DFT results

* wurtzite AlN co-doped with Zn (4.17% of cation sites) and V (2.08% of cation sites), stress-free, one quasi-random Al45Zn2VN48 cell: r2SCAN+rVV10 longitudinal sound velocity v_33^D 10.73 km s⁻¹
* wurtzite Al0.75Sc0.25N alloyed with B at 8.33% of the cation sites, (0001) film at -3% biaxial strain, one quasi-random Al32Sc12B4N48 cell: DFT (LDA) (remark: not checked against measurements) longitudinal sound velocity v_33^D 9.65 km s⁻¹
* wurtzite Al0.67Sc0.33N alloyed with Y at 2.08% of the cation sites, stress-free, one quasi-random Al31Sc16YN48 cell: DFT (PBEsol) longitudinal sound velocity v_33^D 8.34 km s⁻¹
* wz-GaN with Si and compensating vacancies on 6.25% and 2.08% of the cation lattice sites, respectively, stress-free, one quasi-random Ga44Si3N48 cell: DFT (LDA) (remark: not checked against measurements) longitudinal sound velocity v_33^D 8.18 km s⁻¹